Simulation summary

| formula | symmetry | case | theory | remark | result |
|---|---|---|---|---|---|
| HfZrO4 (HZO) | Pc | at 4 GPa | DFT (r2SCAN) | - | lattice parameter a 5.074 angstrom; cell length b 5.195 angstrom; c lattice constant 5.222 angstrom; density 8.152 g/cc; average nearest-neighbor distance ⟨dNN⟩ 2.067 angstrom; shortest O–neighbor distance in the first coordination shell 2.029 angstrom |
| NiSi2 (nickel disilicide) | Fm-3m | -2.4% uniaxial strain along [001], other dimensions held | DFT (LDA) | without LO-TO splitting | maximum zone-center phonon frequency (no LO-TO splitting) 368 1/cm |